First-principles data

Hf4NbZn5 in P4/mmm
functional: BEEF-vdW
remark: doubtful: it includes the strain energy of another functional's geometry
heat of formation: -0.11 eV atom⁻¹

FeRh$_2$Ge, (100)-oriented film, about 8 Å thick (on the ordered crystal's own axes), with Ru for the outermost Fe
functional: DFT-r2SCAN
remark: doubtful
electron work function: 4.64 eV

Ta6Mo5Co in Immm, (001) surface, 6.7 Å film
functional: DFT-HSE06
theoretical band gap E$_g$: 0.00 eV

B8P2As2BiSb3 in Pm
functional: DFT-PBEsol
average volume per atom: 15.5 A^3/atom